rhombohedral Na₂PbSnCl₆ in R3, #146; HSE06 (remark: without LO-TO splitting); maximum zone-center phonon frequency (no LO-TO splitting): 236 cm^-1